Simulation summary

We ran DFT-PBEsol on AlNb4O16Sb3 (P1) (remark: doubtful: the cell isn't fully relaxed) and found that its static k value is 32.

When HfPt5 (Cmmm) is calculated with AM05, the mean atomic volume is 15 Å^3/atom.

When GaMg3O6Sc (R3m) is calculated with DFT-PBEsol, the lowest optical-branch frequency at the BZ center (negative for an imaginary mode) is 74.55 cm-1, the mean high-frequency relative permittivity is 3.629, the long-wavelength index of refraction (isotropic average) is 1.905 and the birefringence Δn (n_e − n_o) is -0.061.

When C5Sn3 (P-43m) is calculated with DFT-PBEsol, the DOS near E_F (about ±0.4 eV) is 0.240 states/eV per atom, the Voigt–Reuss–Hill shear modulus is 87.87 GPa, the Hill-averaged Young's modulus is 224.5 GPa, the highest zone-center phonon frequency of the computed cell is 680.2 cm-1, the mixing energy relative to C and Sn in the Fd-3m structure is 1141 meV atom⁻¹ and the ν (Hill average) is 0.277.

When Ag2AlCdGaS8Zn3 (P1) is calculated with mBEEF, the reciprocal of the direction-averaged inverse hole effective mass is 0.674 m0.

When LaScZn2 (Fm-3m) is calculated with DFT (LDA), the ΔH_f is -0.3 eV/atom.

When SrBaSSe (R3m) is calculated with DFT (LDA), the calculated smallest direct gap is 2.381 eV.

When Cd4Se5Sn (I4/mmm) ([110] axis strained uniaxially by -1%) is calculated with PET-MAD-S 1.6 (machine-learned potential) (remark: without LO-TO splitting), the highest phonon wavenumber at q = 0 (without LO–TO splitting) is 163 cm-1.